DFT results

## P63/mmc LiNbO2(0001) on Fm-3m MgO(100)
r2SCAN+rVV10 results
work of separation: 0.856 J m⁻²
minimum interfacial distance: 1.83 angstrom
dipole-induced potential shift at the interface: -0.587 eV

## hexagonal TaB2(0001) on top of cubic ZrO2(111)
r2SCAN+rVV10 results
remark: this method failed a lab check: work of separation
work of separation: 1.70 J m⁻²

## cubic SnTe(100) on top of hexagonal MoTe2(0001)
r2SCAN+rVV10 results
work of separation: 0.395 J m⁻²
minimum interfacial distance: 3.77 angstrom
dipole-induced potential shift at the interface: -0.0810 eV

## rhombohedral MoS2(0001) on top of trigonal AlPO4(0001)
r2SCAN+rVV10 results
work of separation: 0.305 J m⁻²
minimum interfacial distance: 2.70 angstrom
dipole-induced potential shift at the interface: -0.741 eV

## P21/c TaON(100) on Fm-3m MgS(100)
r2SCAN+rVV10 results
work of separation: 1.28 J m⁻²
minimum interfacial distance: 1.97 angstrom
dipole-induced potential shift at the interface: 1.66 eV

## cubic Li(100) on top of cubic NdZn(100), fit 4
r2SCAN+rVV10 results
work of separation: 1.60 J m⁻²
minimum interfacial distance: 2.52 angstrom
contact potential Vc: -1.00 eV

## orthorhombic GeAsSe(001) on top of cubic Ca3BiN(100)
r2SCAN+rVV10 results
work of separation: 1.15 J m⁻²
minimum interfacial distance: 1.80 angstrom
dipole-induced potential shift at the interface: 2.06 eV

## cubic K3OI(100) on top of hexagonal GaN(11-20)
r2SCAN+rVV10 results
work of separation: 1.69 J m⁻²
minimum interfacial distance: 1.91 angstrom
dipole-induced potential shift at the interface: -3.99 eV

## Pnma MoO3(100) on P21/m Bi2In4S9(001)
r2SCAN+rVV10 results
work of separation: 0.300 J m⁻²
minimum interfacial distance: 2.42 angstrom
dipole-induced potential shift at the interface: 0.410 eV

## cubic GaAs(110) on top of cubic BN(110), fit 2
r2SCAN+rVV10 results
work of separation: 0.147 J m⁻²
minimum interfacial distance: 2.15 angstrom
dipole-induced potential shift at the interface: -0.0224 eV

## cubic Na(100) on top of cubic UO3(100)
r2SCAN+rVV10 results
remark: this method failed a lab check: work of separation
work of separation: 1.91 J m⁻²

## Fd-3m La2Hf2O7(110) on R3m GeTe(11-20)
r2SCAN+rVV10 results
work of separation: 0.525 J m⁻²
minimum interfacial distance: 1.85 angstrom
dipole-induced potential shift at the interface: -1.31 eV

## Fd-3m MgRh2O4(100) on Fd-3m Si(100)
r2SCAN+rVV10 results
work of separation: 4.33 J m⁻²
minimum interfacial distance: 1.60 angstrom
dipole-induced potential shift at the interface: 0.700 eV

## orthorhombic InS(010) on top of TiO2(100) (P4_2/mnm)
r2SCAN+rVV10 results
work of separation: 0.906 J m⁻²
minimum interfacial distance: 2.18 angstrom
dipole-induced potential shift at the interface: 0.581 eV

## Ibam SiS2(010) on P4/mbm KAlF4(001)
r2SCAN+rVV10 results
work of separation: 0.115 J m⁻²
minimum interfacial distance: 3.28 angstrom
dipole-induced potential shift at the interface: 0.239 eV

## tetragonal BaO2(001) on top of tetragonal ZnSiAs2(100)
r2SCAN+rVV10 results
work of separation: 1.31 J m⁻²
minimum interfacial distance: 1.76 angstrom
dipole-induced potential shift at the interface: -1.79 eV

## tetragonal AuBr(001) on top of hexagonal CdBr2(0001)
r2SCAN+rVV10 results
work of separation: 0.178 J m⁻²
minimum interfacial distance: 3.47 angstrom
dipole-induced potential shift at the interface: 0.0187 eV

## cubic Pt(111) on top of cubic YPd3(111), fit 2
r2SCAN+rVV10 results
work of separation: 4.10 J m⁻²
minimum interfacial distance: 2.78 angstrom
contact potential Vc: 1.57 eV

## Im-3m Na(110) on R-3m Pt3Te4(0001)
r2SCAN+rVV10 results
work of separation: 1.13 J m⁻²
minimum interfacial distance: 3.00 angstrom
contact potential Vc: -1.83 eV

## monoclinic Ba3P14(010) on top of cubic SrTiO3(110)
r2SCAN+rVV10 results
work of separation: 0.797 J m⁻²
minimum interfacial distance: 2.51 angstrom
dipole-induced potential shift at the interface: 0.599 eV

## Fm-3m Co(110) on Pm-3m SrZrO3(110)
r2SCAN+rVV10 results
remark: this method failed a lab check: work of separation
work of separation: 2.06 J m⁻²

## cubic YSe(100) on top of cubic Au(100)
r2SCAN+rVV10 results
work of separation: 2.24 J m⁻²
minimum interfacial distance: 3.03 angstrom
contact potential Vc: -2.59 eV

## monoclinic MgWO4(010) on top of cubic Ge(111)
r2SCAN+rVV10 results
work of separation: 0.355 J m⁻²
minimum interfacial distance: 2.14 angstrom
dipole-induced potential shift at the interface: -0.519 eV

## hexagonal Mg(0001) on top of hexagonal Cd(0001)
r2SCAN+rVV10 results
work of separation: 0.958 J m⁻²
minimum interfacial distance: 2.92 angstrom
contact potential Vc: -0.0171 eV

## cubic ZrC(100) on top of cubic ZrN(100)
r2SCAN+rVV10 results
work of separation: 4.13 J m⁻²
minimum interfacial distance: 2.26 angstrom
contact potential Vc: 1.74 eV

## Pnma Mg2SiO4(010) on P-4m2 HgCdTe2(100) [zincblende (110)]
r2SCAN+rVV10 results
work of separation: 0.711 J m⁻²
minimum interfacial distance: 2.13 angstrom
dipole-induced potential shift at the interface: -0.130 eV

## cubic Mg2Si(110) on top of tetragonal CuGaS2(110)
r2SCAN+rVV10 results
work of separation: 1.01 J m⁻²
minimum interfacial distance: 2.28 angstrom
dipole-induced potential shift at the interface: -0.808 eV

## cubic RuSi(100) on top of trigonal La2O3(0001)
r2SCAN+rVV10 results
work of separation: 1.63 J m⁻²
minimum interfacial distance: 1.72 angstrom
dipole-induced potential shift at the interface: 1.38 eV

## rhombohedral Y6WO12(01-12) on top of orthorhombic Cu2ZnSiS4(110)
r2SCAN+rVV10 results
work of separation: 1.06 J m⁻²
minimum interfacial distance: 2.00 angstrom
dipole-induced potential shift at the interface: -1.96 eV

## cubic YMg(100) on top of rhombohedral Sb2Te3(0001), fit 2
r2SCAN+rVV10 results
remark: this method failed a lab check: work of separation
work of separation: 2.82 J m⁻²

## cubic TmMg(100) on top of cubic Ag(100)
r2SCAN+rVV10 results
work of separation: 2.36 J m⁻²
minimum interfacial distance: 2.70 angstrom
contact potential Vc: -1.20 eV

## hexagonal Hf2S(0001) on top of InSe(0001) (P6_3/mmc)
r2SCAN+rVV10 results
remark: this method failed a lab check: work of separation
work of separation: 2.73 J m⁻²